First-principles data

ScHf3N5 (scandium hafnium nitride) (P2_1/m) by DFT (r2SCAN) => total magnetic moment per atom 0.00 Bohr magnetons per atom
PaCo2Zn intermetallic (P6_3/mmc) by DFT (r2SCAN) => enthalpy of formation -0.16 eV atom⁻¹
BiCa16FO31Si7 (P1) by PBE0 => cell volume per atom 14.1 Å^3/atom
Rh2WO6 (rhodium tungsten oxide) (P-31m) by DFT-PBEsol => enthalpy of formation -1.35 eV atom⁻¹
Pd5Bi (P-3m1) by DFT (r2SCAN) => enthalpy of formation -0.18 eV atom⁻¹
Ca9Ge2S8 (Cm), (001) surface by DFT (r2SCAN) (remark: may be polar) => surface formation energy 0.43 J/m^2
Eu2RuH6 (Fm-3m) by DFT-PBEsol => E_g (PBEsol, f bands excluded, Hubbard-I valence) 2.1 eV
V3TcMn2 intermetallic (Cmmm) by DFT (r2SCAN) => mean formation energy of a set of vacancies 2.87 eV
Nb3As (Pm-3n) by DFT (r2SCAN) => total magnetic moment per atom 0.00 Bohr magnetons per atom
BiNaSTe (F-43m) by r²SCAN+rVV10 => calculated energy gap 1.70 eV
CdBe2Se3 (cadmium beryllium selenide) (Fdd2) by DFT (r2SCAN) => total magnetic moment per atom 0.00 Bohr magnetons per atom
BaSnS2 (C2/c) by DFT-PBEsol => density 4.66 g/cm^3, E_hull (compound itself excluded from the hull) 34 meV atom⁻¹; vs measured: BaSnS2 (orthorhombic): density 4.586 g/cm³ (experimental)
Ti3WC4 (titanium tungsten carbide) (Pm-3m) by DFT (r2SCAN) => shear modulus G 225 GPa, Young modulus 541 GPa
Ho2ZrRu2Si3 (holmium zirconium ruthenium silicide) (Cmcm) by DFT (r2SCAN) => enthalpy of formation -0.92 eV atom⁻¹
BaCuSi (P213), (201) surface by DFT (r2SCAN) => surface formation energy 0.70 J/m^2
CuAl (Pm-3m), neutral Cu vacancy by r²SCAN with the RPA's correction => RPA-corrected copper vacancy formation energy 0.00 eV
MgCdSe2 (P-4m2), (112) surface by DFT (r2SCAN) => surface formation energy 0.45 J/m^2
VO2F (vanadium dioxyfluoride) (P3_121) by r²SCAN+U => density 3.65 g/cm^3, E_hull (compound itself excluded from the hull) 13 meV atom⁻¹
DyFeSi (dysprosium iron silicide) (P4/nmm) by DFT (r2SCAN) (remark: 4f moments left out) => largest atomic magnetic moment 2.34 μB, magnetic polarization J 0.00 T, magnitude of the spin polarisation of the Fermi-level density of states 0.00 %, FM stabilisation energy against the most favourable competing order -18 meV per magnetic atom; vs measured: saturation moment per atom 1.73 μB (PbFCl type)
ReOsSi2P (Pbcn) by DFT (r2SCAN) => compression modulus 247 GPa
Hf2La3O12Ru2Sr (P1) by DFT (r2SCAN) => cell volume per atom 13.2 Å^3/atom
Ba13Au14Bi14 intermetallic (P-3), (0001) surface plane by DFT (r2SCAN) => surface formation energy 0.57 J/m^2
RbK2VO4 (rubidium potassium vanadium oxide) (Pnma), hydrogen at an interstitial site (H_i) by r²SCAN, against HSE06's band edges => donor depth below E_c 1.61 eV, acceptor charge transition level referenced to the VBM 4.44 eV, deepest defect transition level, from the nearer of the VBM and CBM 1.61 eV, H⁺ interstitial formation energy at the top of the valence band (chemical potential from H2 gas) -1.97 eV
MgRuN2 (magnesium ruthenium nitride) (I-42d) by hybrid DFT (HSE06) => density 5.19 g/cm^3, E_hull (compound itself excluded from the hull) 300 meV atom⁻¹